First-principles data

## Cu(110) under 1.5% of biaxial tension
DFT-PBEsol results
work function: 4.5 eV